With DFT (PBEsol), we obtain for the band of the symmetric Si-C stretch of CH3 bonded to Si (one mode per cell) at the reacting site after the step O-H* + SiMe3(NMe2) → O-SiMe3* + HNMe2 on a-InGaZnO4 surface at a coverage of 6.9 OH/nm² (cell area 1.2 nm²) (remark: one small patch, and a learned potential made the glass; the product may have lower forms) a ⟨d⟩ of the stretching bonds of 1.875 Å.
Calculations on O_i diffusion in tantalum disilicide (TaSi2) in P6_222 ([001] direction, where diffusivity is lowest) with RPBE + harmonic transition-state theory on rescaled r2SCAN geometries and vibrations (remark: not checked against measurements; reaching this path from the most stable site may cost more) yield a log10 diffusivity (m²/s, T = 100 °C) of -13.8, a log10 diffusivity (m²/s, T = 400 °C) of -10.7, a log10 diffusivity (m²/s, T = 800 °C) of -9.2, an apparent activation energy of the diffusion coefficient at 400 °C of 0.52 eV and a log₁₀ of the diffusivity prefactor in m²/s at 400 °C of -6.8.